According to r2SCAN+U, Li3V2O4F2 [P21/m] has a V–O nearest-neighbor distance of 1.79 Å, a Li–F nearest-neighbor distance of 1.85 Å and a Li–O nearest-neighbor distance of 1.88 Å.
At the r2SCAN level, Ca2Cu3ZnSn4 [P-4m2] shows an interband ε2 at 0.5 eV of 49, an interband ε2 at 0.75 eV of 26, an interband ε2 at 1 eV of 17, an interband ε2 at 1.25 eV of 13, an interband ε2 at 1.5 eV of 16 and an interband ε2 at 2 eV of 12.
According to r2SCAN, Cu8Au4Ge [Pmm2] has an electronic DOS at the Fermi energy of 0.31 per eV per atom.
At the r2SCAN+rVV10 level, BaAu2P [I-4m2] shows an average interband ε₂ between 800 and 2500 nm of 5.5.